First-principles data

With r²SCAN-D4//ωB97X-D3(BJ), we obtain for the gas-phase ion-pair formation e⁻ + Hf(CF3)(OMe)3 → Hf(CF3)(OMe)2⁺ (rearranged) + OCH3⁻ + e⁻ (remark: not checked against measurements) a thermochemical threshold energy at 0 K of 8.69 eV.

With r2SCAN meta-GGA, we obtain for a vacancy of C in 4H-SiC (P63mc) (on the quasi-cubic site of C, net spin 0 μB at charge 0 and 1 μB at charge -1) (remark: one charge is never the lowest (negative U)) a mass-weighted displacement ΔQ between the charge states (0/-1) of 2.48 amu^½ Å and a largest displacement of an atom between the charge states (0/-1) of 0.29 Å.